DFT results

ordered Sn$_{0.5}$Si$_{0.5}$O$_2$ in Cmmm, (0 1 0)-oriented surface, 9.8 Å thick layer / DFT (PBEsol) / electron affinity 5.9 eV
B20 GeRu, (0 0 1)-oriented surface, 9.7 Å thick layer / revPBE (remark: doubtful: it includes the strain energy of another functional's geometry) / γ$_{surf}$ 1.5 J m⁻²
selenium (Se) in Pm$\bar{3}$m, substitutional I impurity (ISe), sublattice concentration 1/64 / optB88-vdW / density of states N(E) averaged over approximately E$_F$ ± 0.4 eV 0.526 states/eV per atom
hexagonal yttrium disilicide, (11$\bar{2}$0)-oriented surface, 4.1 Å thick layer / WC / electron work function 4.1 eV [experimental value: YSi2 (phase not stated): work function 3.26 eV]
Ni$_2$Pt in P$\bar{3}$m1 / DFT (PBEsol) / magnetization M 0.6 μB/atom
PtSc$_2$Zn in Fm$\bar{3}$m / DFT (PBEsol) / density of states N(E) averaged over approximately E$_F$ ± 0.2 eV 0.557 states/eV per atom / mean carrier speed at the Fermi energy 4.485 10⁵ m/s
nickel thiophosphate (NiPS$_3$) in C2/m, neutral S on the Ni site (SNi), relative to the pure elements, supercell of 30 atoms / vdW-DF (remark: doubtful: it includes the strain energy of another functional's geometry) / E$_{form}$ 3.2 eV
MnP-type platinum silicide, (0 0 1)-oriented surface, 6.0 Å thick layer / DFT (r2SCAN) (remark: doubtful: it includes the strain energy of another functional's geometry) / γ$_{surf}$ 1.6 J m⁻²
Ge$_2$NiZr in Pmn2$_1$, (1 0 0)-oriented surface, 7.8 Å thick layer / RPBE / density of states N(E) averaged over approximately E$_F$ ± 0.2 eV 0.460 states/eV per atom
ordered InGa$_{0.5}$Al$_{0.5}$O$_3$ in P$\bar{6}$m2 / WC (remark: doubtful: it includes the strain energy of another functional's geometry) / heat of formation -2.1 eV atom⁻¹
NbTa$_2$Te$_6$ in Cm, (0 1 0)-oriented surface, 5.4 Å thick layer / DFT (PBE) / average distance from each atom to its closest neighbor 2.691 angstrom / extent of the slab's atomic coordinates along the surface normal 4.370 angstrom / min. internuclear distance 2.588 angstrom
ordered Ga$_{0.6}$Al$_{0.4}$P$_{0.6}$As$_{0.4}$ in Cm, Ni substitutional on Al (NiAl) (next to 1 As and 3 P), sublattice concentration 1/6 / PET-OMat-S (machine-learned potential) / ΔE$_{sub}$ 2.0 eV
chalcopyrite silver thiogallate in I$\bar{4}$2d, (1 1 0)-oriented surface, 6.0 Å thick layer / PBE0@PBE / valence band maximum below the vacuum level 7.2 eV
TlBiS2 in R-3m, neutral Bi-on-Tl antisite, 28-atom cell / revPBE (remark: doubtful) / total spin magnetic moment of the cell 0.249 Bohr magnetons / largest single-site spin moment (m$_{max}$) 0.040 Bohr magnetons
GaAl3N4 in P3m1 / PET-OMat-S (machine-learned potential) / heat of formation -1.2 eV atom⁻¹
WMo3S8 in Pmm2 / HSE06@PBE / calculated largest spacing between adjacent energy levels near the Fermi level 1.365 eV / calculated E$_{gap}$ (HOMO-LUMO) 1.365 eV
BiSb3Se2Te4 in R3m, Mg substituting for Sb (site 2 of 3), 16.7% Mg / LAK (remark: doubtful) / total spin magnetic moment of the cell 0.135 Bohr magnetons / largest single-site spin moment (m$_{max}$) 0.020 Bohr magnetons
Se$_5$Sn$_3$Te, 2D sheet / revPBE (remark: doubtful) / electron affinity 5.2 eV
Al$_3$AsNP in Imm2, (0 1 0)-oriented surface, 5.5 Å thick layer / DFT (PBEsol) / electron work function 4.7 eV
AsLaMn in P4/nmm, (1 0 0)-oriented surface, 6.0 Å thick layer / DFT (PBEsol) / average distance from each atom to its closest neighbor 2.541 angstrom / extent of the slab's atomic coordinates along the surface normal 4.683 angstrom / min. internuclear distance 2.369 angstrom
gallium(III) arsenide (GaAs), B substitutional on Ga (BGa), sublattice concentration 1/16 / DFT (r2SCAN) / calculated largest spacing between adjacent energy levels near the Fermi level 1.010 eV / calculated E$_{gap}$ (HOMO-LUMO) 1.010 eV [experimental value: undoped GaAs (zincblende, F-43m): band gap 1.43 eV]
AsIn$_2$N in R3m, Cd substitutional on In (CdIn) (3-fold site), doped with 7.14% cadmium, biaxially strained by -2% in the ordered crystal's own (0001) plane / r2SCAN+SOC / density of states N(E) averaged over approximately E$_F$ ± 0.4 eV 0.166 states/eV per atom
NbSnS4 in P3m1, neutral S interstitial, 24-atom cell, from the pure elements / PBE+D3(BJ) / E$_{form}$ 0.9 eV
Al$_2$NiPt in P2$_1$, (1 0 0)-oriented surface, 9.5 Å thick layer / PET-OMat-S (machine-learned potential) / γ$_{surf}$ 1.6 J m⁻²